Calculated properties

Compound & Symmetry & Theory & Result \\
\hline
half-Heusler HfNiPb & - & r2SCAN meta-GGA & formation energy per atom -0.4 eV per atom \\
Ho2SiAt2 & R-3m & r²SCAN+rVV10 & in-plane (ab) hole effective mass 0.46 m_e; hole effective mass along [001] 4.3 m_e \\
SrAu10Sn & Pmmm & r2SCAN meta-GGA & calculated band gap with SOC 0.00 eV \\
La$_2$In$_3$ & P4/mbm, tetragonal & r2SCAN meta-GGA & spectral reflectance R(λ) at 450 nm 55 %; spectral reflectance R(λ) at 550 nm 55 %; spectral reflectance R(λ) at 633 nm 59 %; spectral reflectance R(λ) at 650 nm 59 % \\